gas-phase reaction Pt(CO)3(CNMe) → Pt(CO)2(CNMe) + CO, CNMe: methyl isocyanide
functional: r²SCAN-D4//PBE0-D3(BJ)
remark: not checked against measurements
reaction enthalpy for bond cleavage at 298 K: 70.7 kJ/mol

Ta in Im-3m, free-standing 1.87 nm thick (110) film, 8 atomic layers, 300 K, current along [001]
functional: PBEsol + non-self-consistent spin-orbit coupling on rescaled r²SCAN geometries
remark: not checked against measurements
width-normalised Sharvin conductance GSh/W: 40.6 G₀/nm
Sharvin conductance per unit area: 1.70 ×10¹⁵ S/m²
conductance per unit cross section relative to bulk in the ballistic limit: 0.910
conductivity normalised by its bulk value at the same constant τ: 0.817

fivefold-coordinated site on ScF3(100), reaction Sc* + F* + CH3OH(g) → Sc(OCH3)* + HF(g) at a top Sc atom (originally bonded to 5 F), lateral cell area of 1.62 nm²
functional: RPBE//r²SCAN+rVV10
remark: not checked against measurements
energy of reaction for ligand uptake: 0.67 eV

trinickel silicide in Pm-3m, F bound to the Si vacancy, F coordination: 12 Ni, incl. E_f(V_Si) vs. elemental Si, F source: HF, H2 released
functional: r²SCAN+rVV10 on rescaled r²SCAN geometries
remark: not checked against measurements; it has a very soft mode at the vacancy, so its vibrations are rough
solution energy with zero-point vibrational energy (ZPVE) evaluated at the r2SCAN level: 5.27 eV

pristine Ru(0001), bis(ethylcyclopentadienyl)ruthenium adsorbed on a full inhibitor layer of acetic acid (bound by AcOH → C2H3O2* + ½ H2; 7.6 per nm²), lateral cell area: 1.57 nm²
functional: optB88-vdW//r²SCAN+rVV10
remark: not checked against measurements
adsorption energy for molecular (undissociated) adsorption, negative if favorable: -0.63 eV

HCOOH on the bare copper (111) surface, undissociated, 1.14 molecules/nm²
functional: r²SCAN+rVV10
length of the shortest adsorbate-to-surface O-Cu bond: 2.10 Å
largest change in C-O bond length on adsorption: -0.035 Å
largest change in O-H bond length on adsorption: 0.028 Å
largest change in C-H bond length on adsorption: -0.003 Å

gas-phase dissociation HNMe2 → CH2NHMe + H, parent molecule: dimethylamine
functional: ωB97M-V//ωB97X-D3(BJ)
remark: not checked against measurements
ΔE_diss(0 K): 3.87 eV

reaction Ir(hfac)(CO)2* → Ir(CF3C(O)CC(CF3)O)(CO)2* + H* on Ir(111), hfac: hexafluoroacetylacetonate
functional: rev-vdW-DF2
r(C···H) of the scissile bond in the transition structure: 1.47 Å
magnitude of the TS imaginary frequency with the slab atoms held fixed: 739 1/cm
net atomic Bader charges summed over the adsorbate in the transition state: -0.45 e
ΔZPE‡ (forward): -0.15 eV

supported Cu2 cluster on SiO2(101) in the α-cristobalite phase (NH2 density 4.9 nm⁻²), most stable configuration found, no reaction with the surface
functional: rev-vdW-DF2
remark: the same calculation in r2SCAN+rVV10 missed its lab check; may include a change of the surface itself; the surface is metastable, as it has a lower form
energy released per atom when isolated adatoms aggregate into the cluster (positive if exothermic): 1.03 eV
E_detach (one atom to an isolated adatom): 2.06 eV
E_form per atom (vs. bulk metal): 1.79 eV
mean adsorption energy per atom relative to free atoms (positive = exothermic): 1.81 eV

H diffusion into the Al/Rh-terminated RhAl(110) surface, 10.6 H/nm² (8/cell), weakest-bound adatom, surface → subsurface (≤ 2.15 Å deep), most stable site of each, rest on the surface
functional: rev-vdW-DF2
remark: not checked against measurements
ZPE-uncorrected overall barrier: 1.11 eV

amorphous HfO2 with 6.7 OH per nm², intact adsorbed BuSH, coverage 0.84 per nm²
functional: r²SCAN on r²SCAN+rVV10 geometries
remark: one small patch, and a learned potential made the glass
vacuum-level shift upon adsorption (vs. the adsorbate-free surface): -0.08 eV

gas-phase dissociative electron attachment e⁻ + GaMe(NCO) → Ga(NCO) + CH3⁻
functional: B2GP-PLYP-D3(BJ)//ωB97X-D3(BJ)
remark: not checked against measurements
thermochemical threshold at 0 K: 0.94 eV

gaseous MoOBr, name: bromooxomolybdenum
functional: PBE0-D3(BJ)//ωB97X-D3(BJ)
remark: not checked against measurements; a ground state's spin is unsure
adiabatic electron affinity: 1.33 eV
E(neutral) − E(anion) at the anion's equilibrium geometry: 1.36 eV

the reaction CH3CH2CH2CH3* → CH3CH2CH2CH2* + H* on W(110)
functional: optB88-vdW//rev-vdW-DF2
remark: not checked against measurements
ΔEr (each adsorbed species calculated separately): -0.59 eV

zinc blende AlN with Y on 50% of the cation sites, stress-free, one quasi-random Al24Y24N48 cell
functional: HSE06 on r²SCAN+rVV10 geometries
remark: this method missed its lab check
calculated bandgap (counting any defect levels): 3.3 eV

gallium nitride, complex of Ga-site Si and the Ga vacancy (Si_Ga–V_Ga), charge 0, spin 1, about C1 symmetry, nucleus: Ga with 4 N at 1.92 to 1.95 Å, 1.92 Å from the atom with the most spin
functional: r²SCAN on HSE06 geometries
remark: the ground state is unsure; the isotropic part lacks core polarization; in a test radical the isotropic part was over 25% off the all-electron value
isotropic hyperfine parameter a(⁶⁹Ga): -51.9 MHz
anisotropic part (A∥ − a_iso)/2 of the ⁶⁹Ga hyperfine interaction: 0.55 MHz